## α-quartz SiO2(0001) with 9.7 geminal silanols per nm², etch step (*O)SiF3 + FNO(g) → *ONO + SiF4(g) (FNO breaking the last Si-O back bond; once the site has reacted with 1 HF), 1.44 nm² cell
r2SCAN+rVV10 results
outward surface dipole change per cell from before to after the step, with any gas-phase product removed: -0.02 e Å

## (111) surface of silicon with every outermost atom terminated by a single hydrogen atom, etch step (*Si)GeHCl2 + H(g) → *Si• + GeH2Cl2(g) (H• breaking the last Ge-Si back bond, from the Ge side), supercell cross-section 1.15 nm²
r2SCAN+rVV10 results
outward surface dipole change per cell from before to after the step, with any gas-phase product removed: 0.31 e Å

## H-terminated Ge(100)-(2×1) (one H per dimer atom), etch step (*Ge)2(*GeH)Ge• + CCl4(g) → (*Ge)2(*GeH)GeCl + CCl3(g) (the dangling bond taking Cl from CCl4), supercell cross-section 1.28 nm²
r2SCAN+rVV10 results
outward dipole moment of the cell at the TS relative to the unreacted surface: -0.11 e Å
Hirshfeld partial charge on the reacting germanium in the transition state: 0.03 e
Hirshfeld partial charge on the reacting carbon in the transition state: 0.09 e
Hirshfeld partial charge on the reacting chlorine in the transition state: -0.07 e
outward surface dipole change per cell from before to after the step, with any gas-phase product removed: -0.20 e Å

## bare (10-10) face of AlN, reaction AsH3(g) → AsH2* + H* (dissociative adsorption; AsH2 goes to the Al atom and H to the N atom) at two top atoms that face each other across a trough (bare Al and bare N), slab area 1.23 nm² per cell
r2SCAN+rVV10 results
outward dipole moment of the cell at the transition state relative to the unreacted surface: 0.30 e Å
change in the supercell dipole normal to the surface (positive outward), products adsorbed vs. before the step: -0.25 e Å

## hydroxylated α-Al2O3(0001) slab with a terminal OH density of 5.1 nm⁻² and a bridging OH density of 5.1 nm⁻², etch step *Al + *OH + HCl(g) + H2O(g) → *Al-Cl + H2O(g) + H2O(g) (HCl turning OH into H2O, with H2O as the proton's relay), supercell cross-section 1.37 nm²
r2SCAN+rVV10 results
outward surface dipole change per cell from before to after the step, with any gas-phase product removed: -0.18 e Å

## hydrogen-passivated Si0.5Ge0.5(100)-2×1 surface with a single H bonded to every dimer atom, etch step (*Ge)(*Si)Ge(OH)2 + H2O(g) + H2O(g) → (*Si)Ge(OH)3 + *GeH + H2O(g) (H2O breaking the Ge-Ge back bond, with a second H2O as the proton's relay; once the site has reacted with 1 H2O), at the Ge initially bonded to O at 1.79 and 1.80 Å, Si at 2.40 Å and Ge at 2.44 Å, breaking its 2.44 Å bond, 1.22 nm² cell
r2SCAN+rVV10 results
remark: one random arrangement of the alloy
outward dipole moment of the cell at the TS relative to the unreacted surface: 0.11 e Å
outward surface dipole change per cell from before to after the step, with any gas-phase product removed: 0.07 e Å

## β-Si3N4(0001) with 6.0 Si-H and 6.0 NH per nm², etch step (*N)2(*NH)SiH + HF(g) → (*N)2SiHF···*NH2 (HF adding across the Si-N back bond (to *NH)), 1.50 nm² cell
r2SCAN+rVV10 results
Δμ_⊥ per cell (initial surface → adsorbed products, outward positive): -0.27 e Å

## otherwise uncovered AlAs(110), reaction SH* → S* + H* (decomposition of an adsorbed fragment; the group's H moves to a surface As atom that is three or more bonds from its site, and its S atom bonds to a surface Al atom that is two bonds from its site) at two bonded surface atoms (Al-SH and As-H), slab area 1.36 nm² per cell
r2SCAN+rVV10 results
remark: the saddle covers only part of the step
outward dipole moment of the cell at the transition state relative to the unreacted surface: 0.03 e Å